{"compound": "amorphous InGaZnO4 of low density (5.24 g/cm³)", "system": "O atom (bonded to 2 In and 2 Zn; 3.72 Å from the defect) at interstitial H (charge -1; as a hydroxyl; nearest metals Ga at 2.5 Å, Zn at 2.5 Å, In at 2.7 Å, Zn at 3.0 Å and In at 3.1 Å)", "method": "HSE06 on r2SCAN geometries", "remark": "such values missed their lab check; a learned potential made the glass; it may ionize in a larger cell; metals trap two of the electrons, and in HSE06 such forms are almost never as stable as charge +1; includes a lasting rearrangement of the glass", "quadrupole coupling C_Q of ¹⁷O [MHz]": -1.83}